compound & case & theory & remark & result \\
\hline
SiCH3* on NiSi(010) (Ni/Si termination, cell with b < a < c) & - & rev-vdW-DF2 & - & smallest bond length between Si of the adsorbate and Ni of the surface 2.30 Å; shortest adsorbate-surface Si-Si bond length 2.40 Å; C-H bond length of the adsorbed species 1.10 Å; C-Si bond length of the adsorbed species 1.89 Å \\
SiH3 adsorbed on Ni-terminated δ-Ni2Si(100) (axes b < a < c) precovered with 2.9 CH2CHCH2 per nm² & 1.05 nm² cell & rev-vdW-DF2 & the layer rearranges into a higher form than its reference, and a lower one may exist & smallest bond length between Si of the adsorbate and Ni of the surface 2.24 Å; smallest bond length between H of the adsorbate and Ni of the surface 1.63 Å; max. Si-H bond length (adsorbate) 1.67 Å \\